Calculated properties

r2SCAN+U predicts that FrMgFeF6 (Imma) has an absolute value of the spin moment μS at the Fe site (SOC included) of 4.08 μ_B.
r2SCAN+U predicts that Hf1 Mo1 O4 (C2/m) has a ∂Eg/∂p of -4.4 meV/GPa, a calculated bandgap volume deformation potential αV of 0.99 eV, a calculated volume deformation potential of the minimum direct band gap of 0.90 eV, a normalized volume derivative of the magnetic moment, (V/M)(dM/dV) of 0.28 and a bulk modulus −V(∂P/∂V) of 226 GPa.